Computed values

| Compound | Symmetry | Case | Method | Ionization potential [eV] |
|---|---|---|---|---|
| RbSnCl2I | P21/m | (001) surface, 8.2 Å film | DFT-HSE06 | 5.7 |
| InLa₂O₆Sc (010) surface | P2₁/c, #14 | 5.7 Å thick layer | DFT-HSE06 | 5.8 |
| Br₆Ca₂Pb | - | neutral vacant calcium site (VCa) in a sheet, 27-atom supercell | HSEsol | 7.8 |
| BeHgS₄Zn₂ (112̄0) surface | R3m, #160 | 3.8 Å thick layer | DFT-PBEsol | 6.2 |